Calculated properties

protonolysis reaction PtCl2(CO)2(g) + CH3OH(g) → Pt(CH3O)Cl(CO)2(g) + HCl(g) / PW6B95-D3(BJ)//ωB97X-D3(BJ) (remark: the same calculation in ωB97M-V missed its lab check on activation energies; one step's saddle wasn't found in DFT) / transition-state enthalpy at 298 K (relative to the separated reactants, singlet path, step 1 of 2) 96.3 kJ/mol
a single Mo adatom on monolayer WS2 / transition-state theory on r2SCAN+rVV10 (remark: this method missed its lab check on barriers; functionals disagree on its spin) / rate per path of hopping in the easiest direction (25 °C) 8.4e+10 s⁻¹
beta-ZrF4 (-111), reaction ZrCl3* + F* + HCl(g) → ZrCl4* + HF(g) at a top Zr atom (originally bonded to 6 F), 1.80 nm² surface cell / rev-vdW-DF2//r2SCAN+rVV10 (remark: not checked against measurements; a state may be metastable) / reaction energy of the ligand's uptake 0.82 eV
SiH2N(CH3)2 on the Ni/Si-terminated NiSi(010) surface (b < a < c setting) / rev-vdW-DF2 (remark: this method missed its lab check) / formation energy (against CH4(g), NH3(g), SiH4(g) and H2(g)) -0.36 eV
BaIr2In9 [No. 191], r2SCAN lattice parameters and atomic positions / r2SCAN meta-GGA / ballistic conductance per area (across the (0001) plane) 0.204 ×10¹⁵ S/m² / ballistic conductance per area (across the (10-10) plane) 0.155 ×10¹⁵ S/m² / ballistic conductance per area (across the (11-20) plane) 0.156 ×10¹⁵ S/m² / ballistic conductance per area (across the (10-11) plane) 0.194 ×10¹⁵ S/m²
amorphous InGaZnO4, O atom (bonded to 4 In; 3.35 Å from the defect) at interstitial H (charge -1; as H on metal; nearest metals Zn at 1.8 Å, In at 1.8 Å, In at 2.6 Å, In at 3.2 Å and Ga at 3.3 Å) / r2SCAN meta-GGA (remark: such values missed their lab check; a learned potential made the glass; usually not the lowest form at this charge; includes a lasting rearrangement of the glass; the sign means little, as η is near 1) / quadrupole coupling C_Q of ¹⁷O 1.56 MHz / field-gradient asymmetry η 0.94
WSi2 [I4/mmm], free-standing 1.06 nm diameter [100] nanowire, 21 atoms per repeat, as W7Si14 / RPBE on rescaled r2SCAN geometries (remark: this method missed its lab check on elements' work functions) / work function 4.64 eV
amorphous Si3N4 with 4.3 NH2 and 4.3 NH per nm², SiH3(NSi2H6) adsorbed, 1.16 nm² cell / r2SCAN+rVV10 (remark: not checked against measurements; one patch of a glass that a learned potential made; the slab has a lower form) / molecular adsorption energy (negative if bound) -0.69 eV